First-principles data

crystal  case  theory  calculated min. direct gap [eV]
LT-zirconium molybdate  (001)-plane biaxial strain: -1.6%  B1WC  4.671